Calculated properties

## NH$_2$/NH-terminated β-Si$_3$N$_4$(0001) (6.0 and 6.0 nm⁻², respectively), reaction N-SiH2(SiH3)* + NH3 → N-SiH2(NH2)* + SiH4 (co-reactant's ligand exchange; following N-H* + Si3H8 → N-SiH2(SiH3)* + SiH4; the grafted Si is bonded to one NH of the surface), lateral cell size 1.50 nm²
r2SCAN+rVV10 results
remark: charges from the smooth valence density
Bader charge of the reacting N atom at the transition state: -1.58 e
Bader charge of the reacting H atom at the transition state: 0.49 e

## N_O point defect close to the interface of amorphous HfO$_2$ on amorphous InGaZn$_4$O$_7$, z = 2.8 Å into a-HfO$_2$ (z = 0 at interface 2), bonding neighbors: 3 Hf, 1 Zn
HISS results
remark: one site in one model; a metastable level in HSE06; not converged with the cell's size; the same calculation in HSE06 missed its lab check
transition level above valence band of amorphous InGaZn4O7 (0/-1): 2.25 eV